{"compound": "(010) strontium zirconium oxide surface", "space_group": "No. 15", "system": "10.0-Å-thick slab", "method": "MS-B86bl", "ionization potential [eV]": 4.41}
{"compound": "K₂Pd₃Se₄", "space_group": "No. 69", "method": "HSE", "remark": "doubtful: it includes the strain energy of another functional's geometry", "formation energy [eV per atom]": -0.88}
{"compound": "(110) CuNi₄ surface", "space_group": "No. 87", "system": "11.7-Å-thick slab", "method": "BEEF-vdW", "net magnetic moment [μB per atom]": 0.45}
{"compound": "Co₃Ir₃MoNb", "space_group": "No. 38", "method": "GGA-PBEsol", "volume [Å³ per atom]": 13.1}